Calculated properties

Q: What does HSE06 give for the C interstitial near the SiO$_2$/4H-SiC(1$\bar{1}$00) interface (depth 1.0 Å in amorphous SiO$_2$ measured from interface 1, bonds to 1 C and 1 O in the +2 charge state and to 1 O in the -2 state) (remark: one site in one model; one charge is only metastable; includes a wider rearrangement of the stack; its rebonding leaves an atom further out short of a bond; this method missed its lab check)?
A: The +2/+1 CTL referenced to the 4H-SiC VBM is -0.19 eV, the (+2/+1) level below E$_C$ of 4H-SiC is 3.32 eV, the Fermi level above the amorphous SiO$_2$ VBM at which charge states +2 and +1 have equal formation energy is 1.99 eV, the depth of the (+2/+1) defect level below the conduction band edge of amorphous SiO$_2$ is 5.48 eV, the -1/-2 CTL referenced to the 4H-SiC VBM is 3.47 eV and the (-1/-2) level below E$_C$ of 4H-SiC is -0.33 eV.